* gas-phase reaction BiH2(NHMe) → BiH2 + NHMe: PBE0-D3(BJ) Bi-N bond distance to the departing ligand in the reactant complex 2.137 Å, total Wiberg-Mayer bond order to the leaving ligand 0.89, relaxed bond force constant k_relaxed for the bond that dissociates 215 N/m, q_Bader(leaving ligand) in the reactant -0.45 e, bond snapping energy (electronic, unrelaxed fragments) 207 kJ mol⁻¹